Simulation summary

Task: estimate the PBEsol on r2SCAN+rVV10 geometries result for a Pca2_1 ZrO2 (011) slab in vacuum (8 cation layers) (polar axis c, with 1 H2O taken up on each face and 1 × (H⁺ taken off on the positive face and H⁺ added on the negative face) per 38 Å² cell) (remark: not checked against measurements; sensitive to the arrangement of H).
Answer: vacuum level step across the film (positive-polarization side minus negative-polarization side) 0.04 eV

Q: What does r2SCAN+rVV10 give for a Pca2_1 Hf0.5Zr0.5O2 (111) slab in vacuum (5 cation layers) (polar axis c, Hf and Zr in alternate planes, with 3 H2O taken up on each face per 45 Å² cell) (remark: not checked against measurements; sensitive to the arrangement of H)?
A: The vacuum level step across the film (positive-polarization side minus negative-polarization side) is -1.80 eV and the ionisation potential shift relative to the clean slab (measured from the bulk valence band maximum, averaged over the two faces) is -0.74 eV.